DFT results

- bare (111)-oriented Cu₂O surface, ordered monolayer of the sulfonic acid C10H5F17O3S (R-SO3H → RSO3* + H*, R = 1H,1H,2H,2H-perfluorodecyl, H* on a surface anion), 2.15 molecules per nm², 2 per cell: BEEF-vdW on rev-vdW-DF2 geometries (remark: not checked against measurements; a non-stoichiometric surface may be more stable; includes a rearrangement of the surface) SAM formation energy per molecule vs the unfunctionalized surface and gas-phase precursor (negative if exothermic) -2.59 eV
- adsorbate-free monoclinic HfO₂(1̄11) surface, ordered monolayer of the carboxylic acid C13H23F3O2 (R-COOH → RCOO* + H*, R = 12,12,12-trifluorododecyl, H* on a surface anion), 4.58 molecules per nm², 2 per cell: optB88-vdW on rev-vdW-DF2 geometries (remark: not checked against measurements) SAM formation energy per molecule vs the unfunctionalized surface and gas-phase precursor (negative if exothermic) -3.30 eV
- bare Ru(0001), ordered monolayer of the carboxylic acid C7H6O2 (R-COOH → RCOO* + ½ H2, R = phenyl), 4.54 molecules per nm², 2 per cell: optB88-vdW on rev-vdW-DF2 geometries (remark: not checked against measurements) SAM formation energy per molecule vs the unfunctionalized surface and gas-phase precursor (negative if exothermic) -1.89 eV
- bare α-Al2O3(0001), ordered monolayer of C6H6O (R-OH → RO* + H*, R = phenyl, H* on a surface anion), 3.41 molecules per nm², 2 per cell: rev-vdW-DF2 (remark: not checked against measurements) SAM formation energy per molecule vs the unfunctionalized surface and gas-phase precursor (negative if exothermic) -2.20 eV, grafting energy per unit area from the vapour onto the ungrafted surface (negative = favourable) -7.5 eV/nm²
- bare Cu(111), ordered monolayer of the phosphonic acid C6H7O3P (R-PO(OH)2 → RPO3* + H2, R = phenyl), 3.64 molecules per nm², 1 per cell: BEEF-vdW on rev-vdW-DF2 geometries (remark: not checked against measurements) SAM formation energy per molecule vs the unfunctionalized surface and gas-phase precursor (negative if exothermic) -0.12 eV, work function Φ of the uncoated substrate 4.98 eV
- bare rutile TiO2(110), ordered monolayer of the thiol C18H38S (R-SH → RS* + H*, R = octadecyl, H* on a surface anion), 2.61 molecules per nm², 1 per cell: rev-vdW-DF2 (remark: not checked against measurements; sensitive to the slab's thickness) SAM formation energy per molecule vs the unfunctionalized surface and gas-phase precursor (negative if exothermic) -2.32 eV, grafting energy per unit area from the vapour onto the ungrafted surface (negative = favourable) -6.1 eV/nm²
- bare Au(111) surface, ordered monolayer of the thiol C10H5F17S (R-SH → RS* + ½ H2, R = 1H,1H,2H,2H-perfluorodecyl), 2.75 molecules per nm², 1 per cell: rev-vdW-DF2 (remark: not checked against measurements; without the metal adatoms that real thiolates bind; without the herringbone reconstruction) SAM formation energy per molecule vs the unfunctionalized surface and gas-phase precursor (negative if exothermic) -1.26 eV, grafting energy per unit area from the vapour onto the ungrafted surface (negative = favourable) -3.5 eV/nm²
- bare Mo(110) surface, ordered monolayer of the carboxylic acid C7H6O2 (R-COOH → RCOO* + ½ H2, R = phenyl), 4.77 molecules per nm², 2 per cell: BEEF-vdW on rev-vdW-DF2 geometries (remark: not checked against measurements; a carboxylate has bent over, and binds through its carbon too) SAM formation energy per molecule vs the unfunctionalized surface and gas-phase precursor (negative if exothermic) -1.98 eV
- bare W(110), ordered monolayer of the carboxylic acid C7H6O2 (R-COOH → RCOO* + ½ H2, R = phenyl), 3.54 molecules per nm², 1 per cell: r2SCAN+rVV10 on rev-vdW-DF2 geometries (remark: not checked against measurements; a carboxylate has bent over, and binds through its carbon too) SAM formation energy per molecule vs the unfunctionalized surface and gas-phase precursor (negative if exothermic) -2.70 eV
- bare Co(0001) surface, ordered monolayer of the amine C8H19N (R-NH2 → RNH2*, R = octyl), 3.81 molecules per nm², 1 per cell: rev-vdW-DF2 (remark: not checked against measurements) SAM formation energy per molecule vs the unfunctionalized surface and gas-phase precursor (negative if exothermic) -1.41 eV, grafting energy per unit area from the vapour onto the ungrafted surface (negative = favourable) -5.4 eV/nm², work function Φ of the uncoated substrate 5.22 eV
- adsorbate-free monoclinic WO₃(001) surface, ordered monolayer of the sulfonic acid C6H6O3S (R-SO3H → RSO3* + H*, R = phenyl, H* on a surface anion), 1.84 molecules per nm², 1 per cell: r2SCAN+rVV10 on rev-vdW-DF2 geometries (remark: not checked against measurements; protons moved, so the layer isn't quite the equation's product) SAM formation energy per molecule vs the unfunctionalized surface and gas-phase precursor (negative if exothermic) -1.56 eV
- bare Rh(111), ordered monolayer of the phosphonic acid C12H27O3P (R-PO(OH)2 → RPO3H* + ½ H2, R = dodecyl), 4.6 molecules per nm², 2 per cell: rev-vdW-DF2 (remark: not checked against measurements) SAM formation energy per molecule vs the unfunctionalized surface and gas-phase precursor (negative if exothermic) -2.36 eV, grafting energy per unit area from the vapour onto the ungrafted surface (negative = favourable) -10.9 eV/nm², work function Φ of the uncoated substrate 5.46 eV